r2SCAN+rVV10 run on (101)-oriented α-cristobalite SiO2 with 4.9 × 10¹⁴ surface NH2 groups/cm², Zr atom (in C6H18N3Zr; bonded to 3 N, and to 2 N of the surface) of the adsorbed product of the step N-H* + Zr(NMe2)4 → N-Zr(NMe2)3* + HNMe2, adsorbed at a surface density of 0.61 × 10¹⁴ per cm² (remark: one of several forms of this termination; the surface is metastable, as it has a lower form; the product may have lower forms) finished: shortest bond length Zr-N = 2.07 Å, longest bond length Zr-N = 2.09 Å, shortest bond length Zr-N (to the surface) = 2.13 Å, longest bond length Zr-N (to the surface) = 2.61 Å, height above the adsorbate-free surface's top heavy atom = 1.5 Å
r2SCAN+rVV10 run on hydrogen-passivated Si(100)-2×1 surface with a single H on every dimer atom, Zr atom (in C9H17N2Zr; bonded to 2 N and 5 C, and to Si of the surface) of the adsorbed product of the step Si-H* + ZrCp(NMe2)3 → Si-Zr(C5H5)(NMe2)2* + HNMe2, adsorbed at a surface density of 0.85 × 10¹⁴ per cm² (remark: the product may have lower forms) finished: shortest bond length Zr-N = 2.01 Å, longest bond length Zr-N = 2.05 Å, shortest bond length Zr-C = 2.50 Å, longest bond length Zr-C = 2.57 Å, bond length Zr-Si (to the surface) = 2.86 Å, height above the adsorbate-free surface's top heavy atom = 2.9 Å